Task: estimate the DFT (r2SCAN) result for a neutral Ti vacancy (site 7 of 7) in Ti7VC2N6 in P1 (32-atom cell, from the pure elements).
Answer: defect formation energy 5.1 eV

Q: What does hybrid DFT (HSE06) give for a neutral C-on-B antisite in V5B2C in I4/mcm (32-atom cell, from the pure elements) (remark: doubtful: it includes the strain energy of another functional's geometry)?
A: The defect formation energy is 0.2 eV.

Q: What does DFT (r2SCAN) give for a neutral Bi monovacancy in Au3InSbBi in P21/m (24-site supercell, all Δμ = 0 relative to the elemental phases) (remark: doubtful: it includes the strain energy of another functional's geometry)?
A: The defect formation energy is 0.0 eV.

Q: What does r2SCAN-L give for a neutral Nb-on-Ru antisite in Nb-Ru-Fe-Pt compound NbRuFePt in Pmmm (32-site supercell, all Δμ = 0 relative to the elemental phases) (remark: doubtful: it includes the strain energy of another functional's geometry)?
A: The defect formation energy is 0.6 eV.